According to r2SCAN meta-GGA, c-Ge (Fd-3m) at a substitutional Pb doping level of 6.8×10²⁰ cm⁻³ (atomic fraction 1.56%) (periodic dopants in the neutral charge state, undoped r2SCAN lattice vectors, spin-orbit effects omitted, bottom of the conduction band taken at L) (remark: not checked against measurements) has a host-band free-carrier density normalised to the dopant density of 0.00.
According to HSE06 hybrid DFT, an O vacancy near the interface of amorphous HfO2 on amorphous Al2O3 (3.1 Å into the amorphous Al2O3 from interface 2, at a site bonded to 3 Al) (remark: one site in one model; the defect moves or rebonds away from this site; not converged with the cell's size; a lower structure may be missing; this method missed its lab check; includes rebonding) has a mass-weighted atomic displacement on charge capture or emission, ΔQ (+2/0) of 12.3 amu^½ Å.
At the scalar-relativistic PBE0 level, a free pair of neutral barium and lanthanum atoms (lowest electronic state found, relative to the separated-atom limit) (remark: not checked against measurements) shows an interaction energy at a separation of 2.4 Å of 0.891 eV, an interaction energy at a separation of 2.6 Å of -0.223 eV and an interaction energy at a separation of 2.8 Å of -0.731 eV.
At the r²SCAN+rVV10 level, initially bare α-quartz SiO2(0001), closed by siloxane bridges, after adsorbing 3.5 HF per nm² (1.44 nm² cell) (remark: a rebuilt layer, which a real surface needn't reach; from a provisional projection) shows an average ICOHP of the H-O bonds for added H coordinated to 1 O of -9.27 eV and an average H–O ICOBI of added H atoms coordinated to 1 O of 0.78.